Simulation summary

Within HSE12+SOC, InCaBr₃ in Cmcm is found to have a calculated bandgap energy of 4.10 eV.